{"compound": "reaction MoCl4* + Si* → MoCl3* + SiCl* on Mo(110) precovered with 10.7 Si per nm²", "system": "slab cell with a surface area of 1.12 nm²", "method": "harmonic transition-state theory on rev-vdW-DF2", "remark": "this method missed its lab check on clean surfaces' barriers; an adsorbed state may be short-lived; the saddle has no imaginary mode on a rigid slab; the surface itself rearranges; a lower minimum lies just before the saddle; may be too fast, as any rise to the separated fragments isn't counted", "log10 of the forward rate constant in site⁻¹ s⁻¹ at 200 °C and unit coverages": 9.5, "log10 of the forward rate constant in site⁻¹ s⁻¹ at 300 °C and unit coverages": 9.8, "log10 of the forward rate constant in site⁻¹ s⁻¹ at 400 °C and unit coverages": 10.0}
{"compound": "alpha-quartz silicon dioxide", "space_group": "P3_221", "system": "arsenic on the silicon site complexed with a hydrogen interstitial (As_Si–H_i), total spin moment of 1 μB in the +1 charge state and 0 μB in the 0 charge state, with a metastable structure in the 0 charge state", "method": "HSE06", "remark": "one charge is never the lowest (negative U); from an extrapolated curve; such barriers missed their lab check, and real ones can be far lower", "classical electron capture barrier at charge +1 from the configuration coordinate diagram [eV]": 2.37}
{"compound": "clean W(110) surface", "system": "bis(cyclopentadienyl)dimethylhafnium adsorbed on a full inhibitor layer of (dimethylamino)trimethylsilane (bound by SiMe3(NMe2) → SiC5H14N* + ½ H2; 2.0 per nm²), less one molecule per cell,, in-plane cell area 1.48 nm²", "method": "transition-state theory on r²SCAN+rVV10", "remark": "not checked against measurements; with estimated vibrations", "Arrhenius desorption activation energy of the intact molecule at 250 °C [eV]": 2.05, "log10 of the desorption prefactor of the molecularly adsorbed species in s⁻¹ at 250 °C": 20.3, "log10 k_des (k_des in s⁻¹) for desorption of the intact molecule at 150 °C": -4.1, "log10 k_des (k_des in s⁻¹) for desorption of the intact molecule at 250 °C": 0.6, "log10 k_des (k_des in s⁻¹) for desorption of the intact molecule at 350 °C": 3.7}
{"compound": "O_i in a-In-Ga-Zn-O (In:Ga:Zn = 1:4:1)", "system": "charge 0, as a peroxide ion, with O bonded to Ga at 1.96 Å, In at 2.28 Å, and O bonded to Ga at 1.97 Å, Ga at 2.11 Å", "method": "r2SCAN", "remark": "a learned potential made the glass", "distance between the two bonded oxygen atoms [angstrom]": 1.464, "harmonic frequency of the defect's highest localized mode with the host clamped [cm⁻¹]": 918, "mean q_Bader of that O [e]": -0.71}
{"compound": "porous organosilicate glass (SiCOH) with a CH3:Si ratio of 2:3 (Si27C18O45H54 model)", "system": "reaction Si-O + NH3 → Si-NH2 + H-O of one molecule with one Si-O bond, for one 1.64 Å Si–O bond selected for low transition-state energy, attacked Si coordinated by 3 O and 1 C, leaving O by 2 Si, Si–O–Si angle 131°", "method": "r²SCAN+rVV10", "remark": "this method missed its lab check on reaction energies; the glass is a bond-switching model", "ΔrE relative to the infinitely separated molecule and glass, negative if exoergic [eV]": 0.29}
{"compound": "HF2⁻-induced splitting of Si(NH2)3-NHBH2 (SiBN model cluster) at its Si–N bond under aqueous conditions", "system": "explicit solvation by 3 further H2O, 1 mol dm⁻³ etchant, by an associative mechanism", "method": "PBE0-D3(BJ)/SMD//B3LYP-D4", "remark": "this method missed its lab check", "relative Gibbs energy of the post-reaction complex (25 °C, separated reactants as zero) [kJ/mol]": -46.8}
{"compound": "tetragonal Ta2Si (ditantalum silicide)", "space_group": "I4/mcm", "system": "off-stoichiometric, +0.2 at.% Ta", "method": "PBEsol + dilute-defect thermodynamics", "remark": "the same calculation in r2SCAN missed its lab check on diffusion in compounds", "effective Ea of diffusion by the Ta vacancy mechanism at 300 °C, basal plane, sum of formation and migration energies [eV]": 6.77, "Q_eff for basal-plane diffusion via divacancies at 300 °C, E_f + Em [eV]": 5.53, "Q_eff (E_f + Em) for diffusion via Ta interstitials, ⊥ c, 300 °C [eV]": 7.49}
{"compound": "second transition state in the aqueous cleavage of the Zn-O bond of Zn(OH)(H2O)2-OSn(OH)3 (a cluster model of an oxide of In, Ga, Zn or Sn, such as IGZO or ITO) by HF with H3O⁺", "system": "3 further explicit waters, etchant at 1 mol/L, its parts already together, a path on which the metal first binds the new group; at this point: H transfer", "method": "ωB97M-V/SMD//B3LYP-D4", "Zn(central)–O(leaving) Wiberg index": 0.07, "partial charge on the central Zn from IAO population analysis [e]": 1.58, "IAO partial charge of the leaving oxygen atom [e]": -0.80}
{"compound": "amorphous Al2O3 with 7.2 OH per nm²", "system": "reaction Ru(tmm)(CO)3 → Ru(tmm)(CO)2* + CO (Ru(tmm)(CO)3 = tricarbonyl(trimethylenemethane)ruthenium) at a full inhibitor layer of bis(dimethylamino)dimethylsilane (bound by SiMe2(NMe2)2 + H* → SiC4H12N* + C2H7N; 1.8 per nm²), less one molecule per cell,, 1.11 nm² cell", "method": "ωB97M-V//r²SCAN+rVV10", "remark": "not checked against measurements; an unconfirmed saddle; one patch of a glass that a learned potential made; the slab has a lower form", "energy of the transition state with respect to the separated reactants [eV]": 0.82, "transition-state energy relative to the adsorbed state [eV]": 1.70, "ΔETS, inhibited minus uninhibited surface, each at its best site [eV]": 0.12}
{"compound": "[PtCl2(OH)4]²⁻ dissolved in water", "system": "oct., spin mult. 1", "method": "ωB97M-V/SMD//B3LYP-D4 with no outer waters", "Pt–Cl Wiberg bond index": 0.44, "smallest Wiberg bond order among the Pt–OH bonds": 0.45, "maximum Pt–OH Wiberg bond index": 0.49}
{"compound": "the gas-phase reaction [Al(SMe)3]2 → 2 Al(SMe)3", "method": "a collision-limit estimate on CCSD(T)//PBE0-D3(BJ)", "remark": "not checked against measurements", "upper limit of log10 k∞ (k∞ in s⁻¹) at 200 °C": 1.7, "upper limit of log10 k∞ (k∞ in s⁻¹) at 300 °C": 4.8, "upper limit of log10 k∞ (k∞ in s⁻¹) at 400 °C": 6.9}
{"compound": "copper–krypton neutral-atom pair in isolation", "system": "sign convention: + for a positive Kr end, state: lowest found", "method": "scalar-relativistic r²SCAN", "electric dipole moment at an internuclear distance of 2 Å [D]": 3.04, "electric dipole moment at an internuclear distance of 2.2 Å [D]": 2.77, "electric dipole moment at an internuclear distance of 2.4 Å [D]": 2.37, "electric dipole moment at an internuclear distance of 2.6 Å [D]": 1.93}
{"compound": "monoclinic HfO2", "space_group": "P21/c", "system": "Cr on Hf's site, in its lowest form at each charge", "method": "r2SCAN", "remark": "the supercell may bias an open shell's anisotropy; not checked against measurements", "slope of defect formation energy vs. (001) biaxial tensile strain, charge state -2, Fermi level at VBM [meV/%]": -138, "formation energy change per unit tensile strain under [100] uniaxial stress, q = -2, EF at the valence band maximum [meV/%]": -86}
{"compound": "a-InGaZnO4 (cooling rate 3 K/ps)", "system": "In atom (bonded to 6 O; 3.66 Å from the defect) at interstitial H (charge -1; as H on metal; nearest metals Zn at 1.8 Å, In at 2.0 Å, Zn at 2.1 Å, Ga at 3.1 Å and Ga at 3.4 Å)", "method": "r2SCAN", "remark": "such values missed their lab check, which had only other elements; a learned potential made the glass; usually not the lowest form at this charge; includes a lasting rearrangement of the glass", "indium-115 quadrupolar coupling C_Q [MHz]": -229, "ηQ": 0.56}
{"compound": "model 3 of the SiO2/Si(001) interface", "system": "O atom (bonded to 2 Si at 1.62 to 1.63 Å with an angle of 148°; 3.0 Å from the defect's centre; 1.1 Å into the amorphous SiO2 from the interface) at a Si dangling bond (backed by three Si, a model of the Pb1 centre) with added F (charge 0; 0.2 Å into the Si from the interface) in a stack", "method": "HSE06 ΔSCF", "remark": "atoms' shifts narrowly missed their lab check; one small model of the interface", "EB − ⟨EB⟩ for O 1s (average taken inside the amorphous SiO2 without the defect) [eV]": -0.74}
{"compound": "gas-phase reaction SiCl3(CH2CH2CH3) + cyclo[NHSiH2NHSiH2] → SiCl2(CH2CH2CH3)(cyclo[NSiH2NHSiH2]) + HCl", "system": "second reactant: a molecular model of a silazane ring of two Si; surface modeled: silicon nitride", "method": "PW6B95-D3(BJ)//ωB97X-D3(BJ)", "remark": "not checked against measurements; a structure keeps a stray imaginary mode", "enthalpy change from reactants to products at 298 K [kJ/mol]": -0.4}
{"compound": "the gas-phase reaction ZnCl(NHMe) → ZnCl + NHMe", "method": "r²SCAN-D4//PBE0-D3(BJ)", "remark": "not checked against measurements", "bond strength as the dissociation enthalpy at T = 298 K [kJ/mol]": 283.8}
{"compound": "the gas-phase dissociative electron attachment e⁻ + HfCl(OEt) → Hf(OEt) + Cl⁻", "method": "PBE0-D3(BJ)//ωB97X-D3(BJ)", "remark": "not checked against measurements; the spin-orbit correction may lower a closed shell slightly too much", "minimum energy thermochemically required for the reaction at 0 K [eV]": 1.62}
{"compound": "diamond cubic silicon", "system": "substitutional zinc impurity complexed with a substitutional zinc impurity (Zn_Si–Zn_Si), q = -1, S = 1/2, ~C_2h", "method": "r²SCAN on HSE06 geometries", "remark": "probably depends on the cell's size", "N↑ − N↓ summed over all Si atoms [electrons]": 0.89, "N↑ − N↓ summed over all Zn atoms [electrons]": 0.11}
{"compound": "t-phase Hf0.5Zr0.5O2 (P42/nmc) with 3.12% Zn (cation-site basis) and 1.56% compensating O vacancies (O-site basis)", "system": "unstressed, disorder represented by a single Zr16Hf15ZnO63 quasirandom cell", "method": "LDA", "remark": "the same calculation in r2SCAN+rVV10 missed its lab check", "energy above the polar orthorhombic phase (Pca2_1) [meV per formula unit]": 19.6}
{"compound": "tungsten–lead neutral-atom pair in isolation", "system": "best candidate found for the electronic ground state", "method": "scalar-relativistic r²SCAN", "E(HOMO) at a distance of 1 Å [eV]": -4.93, "E(HOMO) at a distance of 1.1 Å [eV]": -4.80, "E(HOMO) at a distance of 1.2 Å [eV]": -5.52, "E(HOMO) at a distance of 1.3 Å [eV]": -5.21, "E(HOMO) at a distance of 1.4 Å [eV]": -4.30, "E(HOMO) at a distance of 1.5 Å [eV]": -4.56}
{"compound": "gaseous Ni(OAc)2", "system": "name: bis(acetato)nickel", "method": "B2GP-PLYP-D3(BJ)//ωB97X-D3(BJ)", "remark": "not checked against measurements", "VDE of the anion [eV]": 2.40}
{"compound": "gas-phase reaction AlMe2F → AlMe2 + F", "method": "a collision-limit estimate on ωB97M-V//PBE0-D3(BJ)", "remark": "not checked against measurements", "upper limit of log10 k∞ (k∞ in s⁻¹) at 200 °C": -58.0, "upper limit of log10 k∞ (k∞ in s⁻¹) at 300 °C": -45.0, "upper limit of log10 k∞ (k∞ in s⁻¹) at 400 °C": -35.9}
{"compound": "amorphous 1:3:2 indium-gallium-zinc oxide", "system": "O atom (bonded to 2 Ga and 1 Zn at 1.82 to 2.00 Å), pristine structure from quench run 3", "method": "r2SCAN", "remark": "such values missed their lab check; a learned potential made the glass", "¹⁷O C_Q [MHz]": 4.82, "ηQ": 0.77}